Simulation summary

r²SCAN predicts that substitutional Fe on the Ga site at the Ga core of the undissociated 60° dislocation in GaAs (space group F-43m, cubic) (Burgers vector 1/2⟨110⟩, line along ⟨110⟩, glide plane (111), core structure: glide set, with a 5/7 ring and a single period, one defect per 16.0 Å of line) (remark: not checked against measurements) has a bulk defect level (0/-1) above Ev of 0.48 eV. r²SCAN gives indium on the aluminum site at the undissociated basal-plane screw dislocation in AlN (space group P6_3mc, hexagonal) (Burgers vector 1/3⟨11-20⟩, line along ⟨11-20⟩, core structure: shuffle set, in the middle of a six-membered ring, one defect per 12.4 Å of line) (remark: not checked against measurements) a core-site defect level (0/-2) above bulk Ev of 4.12 eV. r²SCAN predicts that P substituting for C at an a-type threading edge dislocation (TED) in SiC (space group P6_3mc, hexagonal) (4H, Burgers vector b = 1/3⟨11-20⟩, dislocation line ∥ [0001], (1-100) glide plane, most stable core found, one defect every 10.1 Å along the dislocation) (remark: not checked against measurements) has a core-site defect level (+1/0) above bulk Ev of 0.89 eV. r²SCAN gives substitutional Pd on the Si site at the Lomer dislocation core in Si (space group Fd-3m, cubic) (Burgers vector 1/2⟨110⟩, line along ⟨110⟩, glide plane (001), core structure: 5/7 ring, one defect per 15.4 Å of line) (remark: not checked against measurements; the crystal between the cell's cores is strongly sheared) a bulk defect level (+1/0) above Ev of 0.24 eV and a bulk defect level (0/-1) above Ev of 0.66 eV.